compound	system	theory	remark	E$_{des}$ of the etch product [eV]
Cl-terminated ($\bar{1}$11) surface of monoclinic HfO$_2$ with 9.2 Cl atoms per nm²	reaction Hf(py)2* + 4 Cl* → Hf vacancy + HfCl4(py)2(g) (py = pyridine) at a top Hf atom (originally bonded to 4 O and 3 Cl), A = 1.31 nm² per surface cell	r²SCAN+rVV10	not checked against measurements; a state may be metastable; crowded by its periodic images; includes the strain of a crowded layer; may include a rearrangement of the surface	1.88
alpha-AlF$_3$ (01$\bar{1}$2), 5-fold coordinated site	reaction Al* + 3 F* → Al vacancy + AlF3(g) at a top Al atom (originally bonded to 5 F), A = 1.92 nm² per surface cell	r²SCAN+rVV10	not checked against measurements	5.70